HSE run on NbAu₂Ag (No. 8), Auᵢ⁰, 36-atom host supercell, chemical potentials taken from the elemental phases (remark: doubtful: it includes the strain energy of another functional's geometry) finished: defect formation energy = 3.66 eV
DD-r2SCANH run on Cd2SnO4 (Pbam), neutral Ti interstitial, 28-atom cell finished: theoretical widest band gap in the vicinity of the Fermi level = 1.185 eV
WC run on CmO (No. 225) (remark: not the ground state) finished: largest local magnetic moment (spin contribution) = 6.318 Bohr magnetons
SCAN+rVV10 run on YInGaN₃ (No. 4) (remark: doubtful) finished: orientationally averaged effective hole mass (harmonic average) = 1.685 mₑ